{"formula": "Os(0001)/WO3(010)", "xc": "r²SCAN+rVV10", "interfacial distance [Å]": 1.94}
{"formula": "Cd(0001)/ZnO(10−10)", "xc": "r²SCAN+rVV10", "interfacial distance [Å]": 2.35}
{"formula": "AgMg(110) on HfO2(001) (tetragonal zirconia structure)", "xc": "r²SCAN+rVV10", "interfacial distance [Å]": 1.99}
{"formula": "Ni(111)/Al2SiO5(101)", "xc": "r²SCAN+rVV10", "interfacial distance [Å]": 1.60}
{"formula": "Co(0001)/MgO(110)", "xc": "r²SCAN+rVV10", "interfacial distance [Å]": 2.16}
{"formula": "W(110)/tetragonal zirconia-structured HfO2(101)", "xc": "r²SCAN+rVV10", "interfacial distance [Å]": 1.63}
{"formula": "Ru(0001)/Na2O(110)", "xc": "r²SCAN+rVV10", "interfacial distance [Å]": 2.28}
{"formula": "Ir(001)/LiNbO3(11−20)", "xc": "r²SCAN+rVV10", "interfacial distance [Å]": 1.51}
{"formula": "Sb(0001)/InTaO4(010)", "xc": "r²SCAN+rVV10", "interfacial distance [Å]": 2.38}
{"formula": "Au(111)/rutile-structured TiO2(110)", "xc": "r²SCAN+rVV10", "interfacial distance [Å]": 2.24}
{"formula": "Mg(0001)/Hf-terminated SrHfO3(010)", "xc": "r²SCAN+rVV10", "interfacial distance [Å]": 1.95}
{"formula": "In(101)/LaGaO3(120)", "xc": "r²SCAN+rVV10", "interfacial distance [Å]": 2.06}
{"formula": "Rh(001)/SrO(001)", "xc": "r²SCAN+rVV10", "interfacial distance [Å]": 2.40}
{"formula": "Ta(110)/MgTiO3(0001)", "xc": "r²SCAN+rVV10", "interfacial distance [Å]": 1.52}
{"formula": "In(101)/HfSiO4(100)", "xc": "r²SCAN+rVV10", "interfacial distance [Å]": 2.31}
{"formula": "Cu(111)/brookite-structured TiO2(110)", "xc": "r²SCAN+rVV10", "interfacial distance [Å]": 1.93}